Relaxed structures from a DFT study of interstitial H at the Si core of the 30° Shockley partial in SiC (F-43m)

They can include metastable forms and reference structures, such as a clean host or a free molecule. Learned potentials proposed many of the starting structures, and made any amorphous part.

The defect in the dipole's cell (C288HSi288, charge +1), relaxed in r2SCAN:
577
Lattice="16.4965 -15.1155 0.7512 15.6266 15.1155 -0.6638 0 0 12.3218" pbc="T T T"
C 9.608 7.226 -0.274
Si 20.337 5.346 -0.167
C 20.321 7.222 -0.174
Si 11.404 7.847 -0.19
Si 22.091 7.858 -0.23
C 11.424 9.744 -0.17
C 16.852 2.194 -0.055
Si 13.271 2.821 -0.092
Si 18.613 2.829 -0.079
C 13.222 4.707 -0.143
C 18.572 4.711 -0.125
Si 15.002 5.334 -0.123
C 14.986 7.221 -0.134
Si 16.766 7.847 -0.13
C 16.771 9.733 -0.106
Si 13.221 10.364 -0.109
Si 18.548 10.359 -0.125
C 18.569 12.244 -0.073
Si 11.666 0.297 0.04
Si 16.934 0.308 0.031
C 13.269 12.257 -0.04
Si 15.071 12.893 -0.02
C 9.974 -0.366 0.114
Si 9.988 -2.255 0.228
Si 20.627 -2.195 0.183
C 22.519 -5.337 0.318
C 24.321 -2.766 0.337
Si 8.252 -4.818 0.364
Si 24.314 -4.692 0.389
C 8.273 -2.998 0.359
C 6.463 -5.396 0.451
Si 4.706 -2.237 0.546
Si 26.151 -2.184 0.65
C 4.735 -0.341 0.656
Si 3.049 0.316 0.742
C 31.688 -0.325 0.842
C 26.301 -0.287 0.943
Si 29.94 0.315 0.896
C 3.237 2.207 0.912
Si 5.059 2.817 0.973
Si 26.527 2.897 1.138
C 5.098 4.71 1.057
C 26.545 4.765 1.168
Si 6.904 5.314 1.189
Si 8.708 7.866 1.241
C 7.368 -0.505 1.258
C 8.785 2.142 1.316
C 24.751 2.349 1.258
C 10.525 4.698 1.327
Si 22.99 5.394 1.29
C 22.982 7.256 1.295
Si 10.565 2.805 1.383
Si 21.262 2.849 1.406
C 15.902 4.707 1.426
C 21.234 4.728 1.365
Si 12.313 5.329 1.38
Si 17.675 5.338 1.415
C 12.304 7.221 1.363
C 17.657 7.22 1.406
Si 14.092 7.847 1.404
Si 19.431 7.849 1.378
C 14.106 9.738 1.43
C 19.43 9.728 1.397
Si 15.893 10.365 1.446
C 23.087 -0.312 1.5
C 14.179 2.192 1.472
C 19.512 2.203 1.467
Si 15.948 2.823 1.473
C 15.935 12.255 1.507
Si 17.722 12.891 1.495
C 12.524 -0.328 1.618
C 17.842 -0.321 1.585
Si 9 0.266 1.57
Si 14.278 0.307 1.582
Si 19.591 0.319 1.556
Si 24.726 0.529 1.592
C 14.405 -12.905 1.691
Si 16.19 -12.274 1.67
C 16.232 -10.384 1.73
Si 18.02 -9.758 1.741
Si 16.219 -4.722 1.738
C 16.172 -2.837 1.688
Si 12.608 -2.212 1.705
Si 17.939 -2.207 1.685
Si 12.693 -9.736 1.778
C 12.691 -7.858 1.796
C 18.032 -7.867 1.764
Si 14.466 -7.233 1.764
Si 19.82 -7.243 1.8
C 14.446 -5.35 1.752
C 19.811 -5.35 1.781
Si 10.887 -4.736 1.815
Si 21.596 -4.718 1.83
C 10.855 -2.856 1.78
C 21.556 -2.826 1.765
Si 7.359 -2.306 1.839
Si 23.332 -2.166 1.79
C 23.415 -7.889 1.919
Si 9.135 -7.247 1.896
C 9.124 -5.381 1.908
C 25.22 -5.335 1.964
Si 5.575 -4.766 2.007
C 5.589 -2.896 2.035
Si 27.027 -4.734 2.109
Si 5.798 0.27 2.113
C 27.067 -2.836 2.183
Si 28.887 -2.221 2.259
C 2.192 -0.33 2.275
Si 0.448 0.312 2.325
C 29.031 -0.325 2.41
Si 27.303 0.325 2.498
C 5.989 2.15 2.504
C 27.38 2.224 2.643
Si 25.661 5.388 2.73
Si 7.816 2.74 2.78
Si 23.886 2.952 2.825
C 7.813 4.66 2.766
C 23.876 4.801 2.815
Si 9.606 5.315 2.84
C 9.608 7.224 2.807
C 22.162 2.225 2.943
C 13.219 4.704 2.938
Si 20.338 5.351 2.913
C 14.987 7.22 2.947
C 20.323 7.229 2.907
Si 11.404 7.848 2.89
Si 22.092 7.869 2.851
C 11.421 9.746 2.91
Si 22.218 0.334 3.045
C 11.482 2.18 2.966
C 16.853 2.195 3.025
Si 13.264 2.816 2.991
Si 18.612 2.831 3
C 18.572 4.713 2.955
Si 15.001 5.332 2.959
Si 16.768 7.849 2.951
C 16.777 9.737 2.975
Si 13.218 10.366 2.972
Si 18.559 10.364 2.956
C 13.261 12.259 3.042
C 18.601 12.255 3.006
C 15.189 -0.324 3.128
C 20.485 -0.312 3.122
Si 11.584 0.299 3.133
Si 16.939 0.309 3.11
Si 15.061 12.893 3.061
C 17.062 -12.907 3.199
Si 13.534 -12.265 3.25
Si 18.859 -12.278 3.211
C 13.51 -2.843 3.245
C 18.853 -2.835 3.25
Si 15.27 -2.209 3.216
C 9.79 -0.346 3.215
C 13.568 -10.378 3.301
C 18.906 -10.387 3.282
Si 15.349 -9.75 3.279
Si 20.703 -9.767 3.338
C 15.355 -7.863 3.301
Si 11.803 -7.235 3.348
Si 17.136 -7.237 3.301
C 11.786 -5.36 3.34
C 17.12 -5.35 3.287
Si 13.552 -4.725 3.293
Si 18.9 -4.724 3.304
Si 9.944 -2.222 3.313
Si 20.625 -2.199 3.265
C 10.032 -7.867 3.408
C 20.721 -7.868 3.354
Si 22.516 -7.245 3.431
C 22.522 -5.333 3.398
C 24.331 -2.752 3.409
C 6.455 -5.375 3.533
Si 8.217 -4.736 3.452
Si 24.318 -4.685 3.466
C 8.179 -2.82 3.451
Si 4.768 -2.246 3.622
Si 26.18 -2.193 3.724
C 4.948 -0.353 3.713
Si 3.148 0.3 3.805
C 31.659 -0.326 3.926
C 26.421 -0.32 4.037
Si 29.917 0.316 3.98
Si 24.776 0.528 3.956
C 3.261 2.195 3.986
Si 5.074 2.806 4.047
C 5.104 4.705 4.13
Si 26.541 2.905 4.216
C 26.552 4.77 4.248
C 24.782 2.343 4.34
Si 6.906 5.313 4.265
Si 8.708 7.866 4.319
C 8.75 2.123 4.416
C 10.517 4.689 4.41
C 21.232 4.73 4.445
Si 22.988 5.396 4.37
C 12.302 7.219 4.443
C 22.981 7.257 4.374
C 19.508 2.203 4.545
Si 10.551 2.792 4.471
Si 21.258 2.85 4.481
C 15.903 4.707 4.506
Si 12.31 5.325 4.461
Si 17.675 5.337 4.496
C 17.657 7.219 4.487
Si 14.091 7.846 4.484
Si 19.43 7.847 4.46
C 14.106 9.737 4.509
C 19.428 9.725 4.482
Si 15.894 10.365 4.524
C 23.199 -0.274 4.605
Si 14.282 0.306 4.645
Si 19.579 0.319 4.638
C 14.182 2.192 4.55
Si 15.95 2.823 4.552
C 15.935 12.256 4.582
Si 17.724 12.892 4.567
C 12.532 -0.331 4.667
C 17.833 -0.321 4.668
C 14.397 -12.905 4.77
Si 16.185 -12.272 4.75
C 16.23 -10.383 4.81
Si 18.018 -9.754 4.822
C 18.032 -7.864 4.845
Si 14.467 -7.232 4.846
C 14.446 -5.349 4.835
Si 16.219 -4.722 4.82
C 10.855 -2.861 4.835
C 16.171 -2.837 4.771
C 21.573 -2.812 4.844
Si 12.609 -2.215 4.773
Si 17.937 -2.207 4.766
Si 8.928 0.258 4.822
Si 12.697 -9.733 4.859
C 12.692 -7.856 4.878
Si 19.821 -7.239 4.881
C 19.815 -5.345 4.861
Si 10.888 -4.739 4.882
Si 21.603 -4.711 4.909
Si 23.361 -2.15 4.871
C 23.416 -7.89 4.997
Si 9.135 -7.249 4.956
C 9.125 -5.385 4.953
C 25.219 -5.334 5.043
Si 5.572 -4.771 5.1
C 5.577 -2.905 5.149
Si 7.336 -2.299 5.101
Si 27.026 -4.737 5.192
C 27.064 -2.842 5.273
Si 28.883 -2.218 5.345
C 2.201 -0.327 5.321
Si 0.451 0.312 5.382
Si 5.721 0.287 5.366
C 29.017 -0.322 5.51
Si 27.281 0.335 5.575
C 5.956 2.174 5.603
C 7.34 -0.493 5.681
C 27.384 2.225 5.724
C 7.807 4.669 5.848
Si 25.658 5.392 5.807
Si 7.797 2.755 5.871
Si 23.884 2.926 5.876
C 23.879 4.783 5.888
Si 9.604 5.317 5.922
C 9.608 7.226 5.887
Si 22.091 7.858 5.933
C 11.499 2.182 6.045
C 22.156 2.227 6.014
C 13.222 4.707 6.018
C 18.572 4.711 6.037
Si 15.002 5.334 6.039
Si 20.337 5.347 5.994
C 14.986 7.221 6.028
C 20.321 7.223 5.989
Si 11.404 7.848 5.971
Si 16.766 7.847 6.032
C 11.423 9.746 5.991
Si 18.548 10.359 6.037
Si 22.224 0.345 6.091
C 16.852 2.194 6.107
Si 13.271 2.822 6.069
Si 18.613 2.829 6.081
C 16.771 9.733 6.056
Si 13.22 10.366 6.052
C 18.569 12.244 6.088
C 13.267 12.259 6.122
Si 15.069 12.894 6.141
C 15.174 -0.323 6.212
C 20.492 -0.31 6.182
Si 11.666 0.297 6.201
Si 16.933 0.309 6.193
C 17.063 -12.908 6.274
Si 13.536 -12.265 6.331
Si 18.862 -12.279 6.286
C 13.5 -2.839 6.326
C 18.857 -2.834 6.328
Si 15.264 -2.208 6.297
Si 20.628 -2.196 6.339
C 9.974 -0.366 6.275
C 13.569 -10.378 6.382
C 18.907 -10.388 6.357
Si 15.35 -9.75 6.36
Si 20.704 -9.771 6.414
C 15.356 -7.864 6.381
C 20.722 -7.872 6.433
Si 11.799 -7.231 6.429
Si 17.137 -7.237 6.382
C 11.777 -5.353 6.421
C 17.122 -5.349 6.368
Si 13.547 -4.722 6.374
Si 18.902 -4.723 6.384
Si 9.988 -2.255 6.389
C 10.023 -7.854 6.489
Si 22.516 -7.248 6.51
C 22.52 -5.337 6.478
Si 8.252 -4.818 6.526
Si 24.314 -4.693 6.546
C 8.273 -2.998 6.52
C 24.323 -2.766 6.492
C 6.463 -5.396 6.614
Si 4.706 -2.237 6.707
Si 26.153 -2.2 6.798
C 4.735 -0.341 6.818
Si 3.049 0.316 6.904
C 31.68 -0.325 7.005
C 26.311 -0.3 7.075
Si 29.929 0.316 7.055
C 3.237 2.207 7.073
Si 5.059 2.817 7.134
C 5.098 4.71 7.218
Si 26.537 2.898 7.285
C 26.545 4.762 7.325
Si 6.904 5.314 7.35
C 7.368 -0.505 7.419
Si 24.719 0.519 7.43
C 24.756 2.338 7.395
Si 22.993 5.385 7.448
Si 8.708 7.866 7.401
C 8.785 2.142 7.477
Si 10.565 2.806 7.544
C 10.524 4.698 7.489
C 21.236 4.726 7.527
Si 12.313 5.33 7.541
C 12.304 7.222 7.524
C 22.984 7.249 7.457
Si 19.431 7.848 7.539
C 23.095 -0.306 7.637
C 14.18 2.192 7.633
C 19.515 2.202 7.627
Si 15.949 2.823 7.634
Si 21.264 2.848 7.56
C 15.902 4.707 7.587
Si 17.675 5.337 7.577
C 17.657 7.22 7.567
Si 14.092 7.847 7.565
C 14.106 9.738 7.591
C 19.43 9.727 7.559
Si 15.893 10.365 7.607
C 17.847 -0.321 7.747
Si 9 0.266 7.731
Si 14.278 0.307 7.744
Si 19.597 0.318 7.714
C 15.934 12.256 7.668
Si 17.722 12.891 7.656
Si 16.188 -12.274 7.831
C 16.173 -2.837 7.849
Si 17.941 -2.207 7.846
C 12.524 -0.328 7.78
C 14.4 -12.905 7.852
C 16.231 -10.384 7.89
Si 18.019 -9.758 7.902
Si 12.694 -9.736 7.937
C 18.032 -7.867 7.925
Si 14.466 -7.233 7.925
C 14.446 -5.35 7.913
C 19.812 -5.349 7.942
Si 16.22 -4.722 7.899
C 10.855 -2.856 7.941
C 21.561 -2.823 7.925
Si 12.608 -2.213 7.867
Si 23.338 -2.171 7.943
C 12.691 -7.859 7.956
Si 19.82 -7.242 7.961
Si 10.887 -4.737 7.976
Si 21.598 -4.718 7.99
Si 7.359 -2.306 8.001
C 23.415 -7.889 8.079
Si 9.136 -7.249 8.056
C 9.124 -5.383 8.069
C 25.219 -5.333 8.124
Si 5.575 -4.766 8.168
C 5.589 -2.896 8.197
Si 27.025 -4.732 8.271
C 27.062 -2.829 8.346
Si 5.798 0.27 8.274
Si 28.883 -2.22 8.42
C 2.189 -0.329 8.436
Si 0.445 0.313 8.485
C 29.009 -0.322 8.573
Si 27.285 0.34 8.668
C 5.989 2.15 8.665
C 27.371 2.229 8.804
H 24.75 0.481 8.936
Si 7.816 2.74 8.941
C 7.813 4.661 8.927
Si 25.665 5.383 8.89
Si 23.883 2.93 8.984
C 23.885 4.778 8.974
Si 9.606 5.315 9.001
C 9.608 7.225 8.968
Si 22.093 7.866 9.012
C 11.482 2.18 9.127
C 22.165 2.221 9.103
C 13.219 4.704 9.099
C 18.573 4.712 9.116
Si 15.001 5.332 9.119
Si 20.339 5.349 9.074
C 14.987 7.22 9.108
C 20.323 7.227 9.068
Si 11.403 7.849 9.051
Si 16.768 7.849 9.112
C 11.42 9.749 9.071
C 16.777 9.737 9.136
Si 13.217 10.367 9.132
Si 18.558 10.364 9.117
Si 22.228 0.344 9.199
C 16.855 2.194 9.185
Si 13.264 2.816 9.151
Si 18.614 2.83 9.161
C 13.259 12.261 9.203
C 18.6 12.255 9.167
Si 15.06 12.893 9.222
C 15.191 -0.324 9.289
C 20.503 -0.314 9.283
Si 11.584 0.299 9.294
Si 16.942 0.309 9.271
C 17.06 -12.907 9.36
Si 13.533 -12.264 9.411
Si 18.858 -12.278 9.372
C 18.905 -10.387 9.443
Si 15.349 -9.75 9.44
C 17.121 -5.349 9.448
C 13.511 -2.844 9.405
C 18.857 -2.834 9.41
Si 15.271 -2.209 9.377
Si 20.63 -2.202 9.427
C 9.79 -0.347 9.376
C 13.566 -10.378 9.463
Si 20.702 -9.767 9.499
C 15.355 -7.863 9.461
C 20.721 -7.868 9.515
Si 11.803 -7.237 9.509
Si 17.137 -7.237 9.462
C 11.785 -5.361 9.501
Si 13.552 -4.726 9.454
Si 18.902 -4.724 9.465
Si 9.943 -2.222 9.474
C 10.032 -7.872 9.569
Si 22.516 -7.245 9.592
C 22.521 -5.333 9.559
Si 8.217 -4.738 9.612
Si 24.317 -4.687 9.628
C 8.179 -2.821 9.612
C 24.327 -2.748 9.574
C 6.455 -5.378 9.694
Si 4.768 -2.246 9.783
Si 26.176 -2.196 9.894
C 4.947 -0.353 9.874
Si 3.148 0.3 9.965
C 31.653 -0.326 10.085
Si 29.909 0.317 10.144
C 3.261 2.195 10.147
C 26.411 -0.315 10.224
Si 5.074 2.806 10.207
C 5.104 4.705 10.291
Si 24.791 0.519 10.438
Si 26.548 2.906 10.387
C 26.55 4.768 10.412
Si 6.906 5.313 10.426
C 24.78 2.337 10.523
Si 22.991 5.387 10.532
C 22.983 7.25 10.532
Si 8.708 7.866 10.481
C 8.75 2.123 10.576
Si 10.551 2.792 10.632
Si 21.26 2.848 10.649
C 10.517 4.689 10.571
C 21.234 4.726 10.605
Si 12.309 5.325 10.622
C 12.302 7.219 10.604
C 17.657 7.219 10.648
Si 14.091 7.846 10.644
Si 19.43 7.847 10.62
C 19.428 9.725 10.643
C 14.182 2.191 10.711
C 19.511 2.201 10.706
Si 15.95 2.822 10.713
C 15.903 4.707 10.667
Si 17.675 5.337 10.657
C 14.106 9.737 10.669
Si 15.894 10.365 10.685
C 15.935 12.256 10.741
Si 17.724 12.892 10.727
C 12.532 -0.331 10.827
C 17.839 -0.321 10.828
C 23.189 -0.283 10.793
Si 14.282 0.306 10.805
Si 19.587 0.318 10.803
C 14.393 -12.904 10.932
Si 16.183 -12.272 10.911
C 16.172 -2.837 10.932
Si 12.609 -2.216 10.933
Si 17.938 -2.207 10.928
C 16.229 -10.383 10.971
Si 18.017 -9.754 10.983
Si 12.697 -9.734 11.022
C 12.692 -7.857 11.04
C 18.032 -7.864 11.006
Si 14.467 -7.232 11.007
Si 19.821 -7.24 11.042
C 14.446 -5.349 10.996
C 19.814 -5.345 11.023
Si 10.888 -4.74 11.043
Si 16.219 -4.722 10.981
C 10.855 -2.861 10.995
C 21.572 -2.814 11.008
Si 23.359 -2.167 11.048
Si 8.928 0.258 10.983
Si 9.136 -7.251 11.117
C 9.125 -5.387 11.114
Si 21.602 -4.714 11.072
C 23.416 -7.89 11.158
C 25.218 -5.333 11.205
Si 5.572 -4.771 11.26
C 5.577 -2.905 11.309
Si 7.336 -2.3 11.262
Si 27.025 -4.735 11.357
C 27.061 -2.839 11.44
Si 28.883 -2.219 11.509
C 2.202 -0.327 11.479
Si 0.452 0.312 11.541
Si 5.721 0.287 11.527
C 29.019 -0.323 11.678
C 7.34 -0.493 11.842
Si 27.286 0.335 11.777
C 5.956 2.174 11.763
C 27.384 2.228 11.894
Si 7.797 2.755 12.031
C 7.807 4.669 12.008
Si 25.657 5.392 11.974
Si 23.88 2.927 12.075
C 23.878 4.784 12.054
Si 9.604 5.317 12.082
C 11.499 2.182 12.205
C 22.155 2.225 12.182
C 20.494 -0.309 12.349
Si 22.231 0.345 12.292
C 17.063 -12.907 12.434
Si 18.862 -12.279 12.446
C 15.175 -0.323 12.371
Si 13.536 -12.264 12.497
C 13.569 -10.378 12.545
C 18.907 -10.388 12.518
Si 15.35 -9.75 12.522
C 15.356 -7.864 12.542
Si 17.137 -7.237 12.543
C 17.122 -5.35 12.529
Si 13.547 -4.722 12.535
Si 18.902 -4.723 12.545
C 13.5 -2.839 12.487
C 18.856 -2.834 12.489
Si 15.264 -2.208 12.458
Si 20.704 -9.772 12.575
C 20.722 -7.872 12.594
Si 11.799 -7.231 12.591
C 11.777 -5.353 12.582
C 10.023 -7.854 12.65
Si 22.516 -7.248 12.672
